At the r²SCAN level, TiTa3Al8 (P4/mmm) shows a bulk modulus B0 of 141 GPa.
According to r²SCAN, Sc4TaN5 (Immm) has a bulk modulus B0 of 242 GPa.
According to r²SCAN, LiLaLuBiO6 (P2_1) has a bulk modulus B0 of 78 GPa.
According to r²SCAN, OsAs2Se (P1) has a bulk modulus B0 of 130 GPa.
According to r2SCAN+D4, YBi4Te2 (R-3m) has a bulk modulus B0 of 35 GPa.
According to r²SCAN, RbNaO (P4/nmm) has a bulk modulus B0 of 40 GPa.
According to r2SCAN+rVV10, Be2CdGe5As2Te2 (P-4m2) has a bulk modulus B0 of 66 GPa.
According to r²SCAN, Ge6Si3P4S12 (P-43m) has a bulk modulus B0 of 11 GPa.
According to r²SCAN, Ba35PdO36 (Amm2) has a bulk modulus B0 of 72 GPa.
At the r2SCAN+rVV10 level, Sc5Te4Se4 (R3m) shows a bulk modulus B0 of 48 GPa.
According to r²SCAN, Fe9Ga (P4/m) has a bulk modulus B0 of 164 GPa.
According to r²SCAN, Sc2Hf3Co3Cu2Sn2Sb3 (R3m) has a bulk modulus B0 of 126 GPa.
According to r²SCAN, BaMgSn (P4/nmm) has a bulk modulus B0 of 33 GPa.
At the r²SCAN level, Sc4GaTe3 (P2/c) shows a bulk modulus B0 of 64 GPa.
At the r2SCAN+rVV10 level, Mg3CdTe4 (I-42m) shows a bulk modulus B0 of 39 GPa.
At the r²SCAN level, NaTi2(AsO4)3 (R-3c) shows a bulk modulus B0 of 101 GPa.